Computed values

Task: estimate the HSE06 hybrid DFT result for an oxygen–silicon defect pair (O_N–Si_Al) in wurtzite aluminium nitride (in its lowest form at each charge) (remark: the pair may not be bound; not checked against measurements).
Answer: relaxation volume of the defect with charge +2, electron chemical potential at the VBM -2.8 Å3, defect relaxation volume in charge state +2 at EF = E_CBM 11.2 Å3, linear strain dependence of the formation energy under in-plane biaxial tension on (001), defect charge +2, Fermi level pinned at the valence band edge 255 meV/% and strain coefficient of the formation energy for uniaxial stress along [100], tension positive, charge state q = +2, EF = VBM 90 meV/%

Q: What does r2SCAN meta-GGA give for interstitial Mg in HfO2 (space group Pca21) (in the lowest form on its migration path) (remark: not checked against measurements)?
A: The relaxation volume of the defect with charge +2, electron chemical potential at the VBM is 15.7 Å3 and the defect relaxation volume in charge state +2 at EF = E_CBM is 19.3 Å3.